Simulation summary

HSE06 hybrid DFT gives missing O atom near the interface of amorphous Al₂O₃ with amorphous InGa₃Zn₂O₈ (distance to interface 1 = 1.2 Å, in a-Al₂O₃, nearest neighbors 2 × Al, 1 × Ga) (remark: one site in one model; a metastable level; includes a wider rearrangement of the stack; not converged with the cell's size; this method missed its lab check) a (+1/0) charge transition level above the a-InGa₃Zn₂O₈ VBM of 2.69 eV, an E_C − E_t (+1/0, a-InGa₃Zn₂O₈) of 0.17 eV, a (+1/0) charge transition level above the a-Al₂O₃ VBM of 2.41 eV and an E_C − E_t (+1/0, a-Al₂O₃) of 3.03 eV.
HSE06 hybrid DFT gives missing O atom near the interface of amorphous HfO₂ with amorphous InGa₃Zn₂O₈ (distance to interface 2 = 0.7 Å, in a-InGa₃Zn₂O₈, nearest neighbors 1 × Ga, 1 × Hf, 1 × Zn) (remark: one site in one model; one charge is only metastable; the glass itself may hold the carrier; not converged with the cell's size; a lower structure may be missing; this method missed its lab check) a (+2/0) charge transition level above the a-InGa₃Zn₂O₈ VBM of 3.26 eV, an E_C − E_t (+2/0, a-InGa₃Zn₂O₈) of -0.40 eV, a (+2/0) charge transition level above the a-HfO₂ VBM of 3.17 eV and an E_C − E_t (+2/0, a-HfO₂) of 2.38 eV.